First-principles data

[HSE06 hybrid DFT] Si vacancy near the nitrided SiO2/4H-SiC interfaces on both polar faces, 5.8 Å into the 4H-SiC from interface 1, the Si face, (0001), of 4H-SiC against nitrided SiO2, at a site bonded to 4 C (remark: one site in one model; this method missed its lab check): E_vert(-1 → -2) − E_V in 4H-SiC = 2.72 eV, Franck-Condon shift in the final state of the -1 → -2 charge transition = 0.42 eV, E_vert(-2 → -1) − E_V in 4H-SiC = 1.95 eV, Franck-Condon shift in the final state of the -2 → -1 charge transition = 0.35 eV, ΔQ (-1/-2) = 1.0 amu^½ Å
[DD-PBE0 on HSE06 geometries] orthorhombic disilicon dinitride oxide (Si2N2O) in Cmc2_1, Al-on-Si substitution paired with an Al-on-Si substitution, charge -1, spin 1/2, about C1 symmetry, nucleus: Al with 1 O at 1.70 Å and 3 N at 1.81 to 1.88 Å, part of the defect, 1.88 Å from the atom with the most spin: ²⁷Al quadrupolar coupling constant = 9.35 MHz, Voronoi atomic spin population ρ = -0.001 electrons